Compound & Symmetry & System & Theory & Remark & Result \\
\hline
Li$_2$ReI$_6$ (lithium rhenium iodide) & P-31m & - & PBEsol+SOC & not the ground state & largest spin moment on one atom 2.080 μB; largest orbital moment on one atom, in size 0.069 μB \\
Ruddlesden-Popper Ba$_2$ZrO$_4$ & I4/mmm & Ba-site Cs, sublattice concentration 1/10 & r²SCAN+D3(BJ) & - & largest spin moment on one atom 0.209 μB \\
trirutile Ta$_2$VO$_6$ & - & - & GAM & not the ground state & largest spin moment on one atom 2.464 μB \\
PdZnF$_4$ (palladium zinc fluoride) & I-4 & neutral missing Pd atom, 24-atom simulation cell & PBEsol & - & largest spin moment on one atom 0.379 μB \\
In$_2$MnZr$_2$Se$_6$ (indium manganese zirconium selenide) & C2/m & (1 1 0) surface plane, 10.9 Å thin film & r2SCAN & - & largest spin moment on one atom 4.423 μB \\
ThCrS$_3$ (thorium chromium sulfide) & Pnma & - & HSE06 & not the ground state & largest spin moment on one atom 3.378 μB \\
Sc$_2$Mn$_2$O$_7$ (scandium manganese oxide) & Fd-3m & - & r²SCAN+rVV10 & - & largest spin moment on one atom 2.664 μB \\
intermetallic TiVCoAl & F-43m & (1 1 0) surface plane, 6.3 Å thin film & PBEsol & - & largest spin moment on one atom 1.977 μB \\
y-yttrium disilicate & - & Y-site W, sublattice concentration 1/8 & PBEsol & doubtful: two programs disagree under PBEsol & largest spin moment on one atom 1.649 μB \\
cubic cesium hexachlororuthenate(IV) (Cs2RuCl6) & Fm-3m & (110) slab, thickness t = 7.2 Å & PBEsol & - & largest spin moment on one atom 1.297 μB \\
CsVSSe2 & P-1 & (010) surface, 13.1 Å film & r2SCAN & - & largest spin moment on one atom 1.443 μB \\
NaRuBi$_2$O$_6$ (sodium ruthenium bismuth oxide) & P2$_1$/c & - & HISS & not the ground state & largest spin moment on one atom 1.907 μB \\
LaCoPoO$_6$ & P312 & (11-20) surface plane, 5.2 Å thin film & PBEsol+SOC & - & largest spin moment on one atom 1.164 μB; largest orbital moment on one atom, in size 0.012 μB \\
TiMnRhGe (titanium manganese rhodium germanide) & - & thin film exposing the (110) face, slab thickness of about 13 Å & PBEsol & - & largest spin moment on one atom 2.668 μB \\
layered lithium niobite & - & Li-site W, sublattice concentration 1/8 & r2SCAN & doubtful: differences from other cells or methods may come from unequal k-meshes, smearings or other settings & largest spin moment on one atom 0.782 μB \\
Bi$_3$TaO$_7$ (bismuth tantalum oxide) & C222$_1$ & Ta-site W, sublattice concentration 1/4 & HSE06 & doubtful: differences from other cells or methods may come from unequal k-meshes, smearings or other settings & largest spin moment on one atom 0.446 μB \\
delafossite CuGaO2 & R-3m & Cr substituting for Cu, 14.3% Cr & r2SCAN & doubtful & largest spin moment on one atom 3.379 μB \\
H$_2$MnOCl$_2$ & Pnma & (1 0 0) surface plane, 4.4 Å thin film & HSE06 & - & largest spin moment on one atom 4.415 μB \\
YMg$_{15}$C$_{16}$N$_{32}$ & R-3m & - & PBEsol & doubtful & largest spin moment on one atom 0.032 μB \\
trirutile Cr$_2$TeO$_6$ & - & (0 0 1) surface plane, 4.6 Å thin film & r²SCAN+rVV10 & - & largest spin moment on one atom 2.460 μB \\
Rb2NaMnO4 & P21/m & (010) surface, 11.9 Å film & r2SCAN & - & largest spin moment on one atom 1.548 μB \\
AgSnCrSe$_3$ (silver tin chromium selenide) & Cmcm & (1 1 0) surface plane, 10.8 Å thin film & HSE06 & - & largest spin moment on one atom 3.170 μB \\
cubic cesium hexabromouranate(IV) (Cs2UBr6) & Fm-3m & (111) slab, thickness t = 19.1 Å & rVV10+U & - & largest spin moment on one atom 1.902 μB \\
Ni$_8$N (nickel nitride) & Fm-3m & - & HISS & doubtful: the cells may be in different spin or electronic states, so their differences needn't come from the stated change & largest spin moment on one atom 0.851 μB \\